DFT results

- Cd$_{3}$ZnS$_{4}$ (space group Pm, no. 6), neutral V$_{S}$ (site 3 of 8), vs. pure elements, 32 atoms/cell: HSE06 (remark: doubtful: it includes the strain energy of another functional's geometry) formation enthalpy 3.0 eV
- Rb$_{4}$Mg$_{4}$Bi$_{3}$As (space group I4mm, no. 107): PET-OMat-S (machine-learned potential) formation energy from the elements -0.5 eV/atom